DFT results

* D019 Ir<sub>3</sub>Mo, Ni atom occupying an Ir lattice site, sublattice concentration 1/18: HSE12s electronic density of states near the Fermi level (within about 0.4 eV) 0.525 states/eV per atom
* Sc<sub>3</sub>AsTe<sub>3</sub> (P2<sub>1</sub>/m, #11): DFT-PBEsol electronic density of states near the Fermi level (within about 0.4 eV) 0.256 states/eV per atom
* Sc5Sb4Bi (Immm), Sn substituting for Sb (site 2 of 2), 12.5% Sn: DFT-PBEsol electronic density of states near the Fermi level (within about 0.4 eV) 0.278 states/eV per atom
* Ag<sub>3</sub>Pt<sub>2</sub>Y<sub>3</sub> (P-62m, #189): TM electronic density of states near the Fermi level (within about 0.4 eV) 0.589 states/eV per atom
* In<sub>7</sub>Au<sub>2</sub>Sr<sub>3</sub> (C2/m, #12), Ga atom occupying an In lattice site (7-fold site), sublattice concentration 1/21: DFT-PBEsol electronic density of states near the Fermi level (within about 0.4 eV) 0.415 states/eV per atom
* NiPt<sub>4</sub>Co<sub>4</sub> (I4/mmm, #139), Cu atom occupying a Pt lattice site, sublattice concentration 1/12: DFT-r2SCAN electronic density of states near the Fermi level (within about 0.4 eV) 0.857 states/eV per atom, spin polarization near E<sub>F</sub> -56.66 %, net spin magnetic moment per cell 29.26 μB, largest single-site spin moment (m<sub>max</sub>) 2.048 μB
* BiSc<sub>4</sub>Se<sub>2</sub> (P2<sub>1</sub>/m, #11): DFT-r2SCAN electronic density of states near the Fermi level (within about 0.4 eV) 0.620 states/eV per atom
* InZr<sub>3</sub>Hf<sub>3</sub> (P6<sub>3</sub>/m, #176): r2SCAN+SOC electronic density of states near the Fermi level (within about 0.4 eV) 0.937 states/eV per atom